Task: estimate the r²SCAN+rVV10 shifted to the HSE06 gap result for Cs2NpO2Se2 [C2/m].
Answer: static index of refraction (electronic only) 2.24, optical permittivity ε_opt 5.01, optical constant n at 589 nm 3.26, Δn(λ → ∞) 0.506, birefringence at 589 nm 2.553 and E_onset (direct absorption, α = 1/μm) 1.87 eV

Q: What does r²SCAN shifted to the HSE06 gap give for BaCu(TeO3)2 [C2/c]?
A: The static index of refraction (electronic only) is 1.86, the optical permittivity ε_opt is 3.46, the optical constant n at 589 nm is 1.90, the Δn(λ → ∞) is 0.128, the birefringence at 589 nm is 0.146 and the Abbe number is 32.

Task: estimate the r²SCAN+U shifted to the HSE06 gap result for MnZrO3 [R3c].
Answer: static index of refraction (electronic only) 2.06, optical permittivity ε_opt 4.25, optical constant n at 589 nm 2.11, Δn(λ → ∞) 0.048, birefringence at 589 nm 0.051 and Abbe number 31

Q: What does r²SCAN shifted to the HSE06 gap give for SrGd2F8 [C2/m]?
A: The static index of refraction (electronic only) is 1.53, the optical permittivity ε_opt is 2.33, the optical constant n at 589 nm is 1.53, the Δn(λ → ∞) is 0.026, the birefringence at 589 nm is 0.027 and the Abbe number is 120.

Task: estimate the r²SCAN+rVV10 shifted to the HSE06 gap result for PaNBr [R-3m].
Answer: static index of refraction (electronic only) 3.68, optical permittivity ε_opt 13.6, optical constant n at 589 nm 1.22, Δn(λ → ∞) 0.171, birefringence at 589 nm 0.531 and E_onset (direct absorption, α = 1/μm) 0.88 eV

Q: What does r²SCAN+rVV10 shifted to the HSE06 gap give for K4NdDy3Te8 [R-3m]?
A: The static index of refraction (electronic only) is 2.51, the optical permittivity ε_opt is 6.30, the optical constant n at 589 nm is 2.83, the Δn(λ → ∞) is 0.181, the birefringence at 589 nm is 0.337 and the E_onset (direct absorption, α = 1/μm) is 2.75 eV.

Q: What does r²SCAN shifted to the HSE06 gap give for Sr2CaTi3O9 [Pm]?
A: The static index of refraction (electronic only) is 2.21, the optical permittivity ε_opt is 4.86, the optical constant n at 589 nm is 2.29, the Δn(λ → ∞) is 0.023, the birefringence at 589 nm is 0.027 and the Abbe number is 20.

Q: What does r²SCAN+rVV10 shifted to the HSE06 gap give for RbLiPr2S4 [Cmcm]?
A: The static index of refraction (electronic only) is 2.24, the optical permittivity ε_opt is 5.03, the optical constant n at 589 nm is 2.37, the Δn(λ → ∞) is 0.052, the birefringence at 589 nm is 0.071 and the E_onset (direct absorption, α = 1/μm) is 3.04 eV.

Task: estimate the r²SCAN+U shifted to the HSE06 gap result for CdGaCrO4 [Imma].
Answer: static index of refraction (electronic only) 2.02, optical permittivity ε_opt 4.07, optical constant n at 589 nm 2.07, Δn(λ → ∞) 0.042, birefringence at 589 nm 0.047 and Abbe number 29

Q: What does r²SCAN+U shifted to the HSE06 gap give for In3CrF6 [R-3]?
A: The static index of refraction (electronic only) is 2.30, the optical permittivity ε_opt is 5.31, the optical constant n at 589 nm is 2.75, the Δn(λ → ∞) is 0.215, the birefringence at 589 nm is 0.412 and the E_onset (direct absorption, α = 1/μm) is 2.14 eV.

Task: estimate the r²SCAN shifted to the HSE06 gap result for Cs2RbCaF5 [Immm].
Answer: static index of refraction (electronic only) 1.48, optical permittivity ε_opt 2.18, optical constant n at 589 nm 1.48, Δn(λ → ∞) 0.007, birefringence at 589 nm 0.008 and Abbe number 82

Task: estimate the r²SCAN+U shifted to the HSE06 gap result for B-site ordered inverse spinel diiron nickel tetraoxide [P4_122].
Answer: static index of refraction (electronic only) 2.22, optical permittivity ε_opt 4.92, optical constant n at 589 nm 2.32, Δn(λ → ∞) 0.005, birefringence at 589 nm 0.005 and Abbe number 15
In the lab, NiFe2O4 (spinel, Fd-3m) shows an electronic permittivity of 7 (at 5000 nm, real part at about 5 um, above lattice modes, infrared optical constants). In the lab, NiFe2O4 (trevorite, Fd-3m) shows a refractive index of 2.3 (at 589 nm).

Task: estimate the r²SCAN+U shifted to the HSE06 gap result for Ba3Fe10SnO20 [C2/m].
Answer: static index of refraction (electronic only) 2.00, optical permittivity ε_opt 4.00, optical constant n at 589 nm 2.07, Δn(λ → ∞) 0.031, birefringence at 589 nm 0.035 and Abbe number 19

Q: What does r²SCAN shifted to the HSE06 gap give for RbHgGaF6 [P312]?
A: The static index of refraction (electronic only) is 1.45, the optical permittivity ε_opt is 2.11, the optical constant n at 589 nm is 1.46, the Δn(λ → ∞) is 0.032, the birefringence at 589 nm is 0.034 and the Abbe number is 60.

Q: What does r²SCAN shifted to the HSE06 gap+SOC give for CaSn4Te5 [Immm]?
A: The static index of refraction (electronic only) is 5.47, the optical permittivity ε_opt is 29.9, the optical constant n at 589 nm is 3.46, the Δn(λ → ∞) is 0.882, the birefringence at 589 nm is 0.662 and the E_onset (direct absorption, α = 1/μm) is 0.65 eV.

Task: estimate the r²SCAN shifted to the HSE06 gap result for CaTi2O5 [Cmcm].
Answer: static index of refraction (electronic only) 2.09, optical permittivity ε_opt 4.35, optical constant n at 589 nm 2.15, Δn(λ → ∞) 0.067, birefringence at 589 nm 0.066 and Abbe number 24